Crystal & Space group & Functional & Remark & Result \\
\hline
scandium manganese phosphide (Sc$_6$MnP$_2$) & P$\bar{6}$2m & r2SCAN & metallic, and in good metals electrons carry most of the heat & ratio of bulk to shear moduli (K/G) 1.51; longitudinal sound velocity 6.38 km s⁻¹; transverse wave speed c$_T$ 3.78 km s⁻¹; average sound velocity 4.19 km s⁻¹; Debye temperature (Θ$_D$) 463 K; theoretical minimum κ$_L$ 1.1 W/m-K \\
Ba12GaSi3S20 & Pm & r²SCAN+rVV10 & - & elastic constant C$_{46}$ -0.1 GPa \\
C$_{12}$H$_{14}$O$_{10}$ & P$\bar{1}$ & r²SCAN+rVV10 & - & cell volume per atom 8.8 Å³ per atom \\
C$_7$H$_{15}$BrN$_2$O & P2$_1$ & r²SCAN+rVV10 & - & enthalpy of formation -0.22 eV/atom \\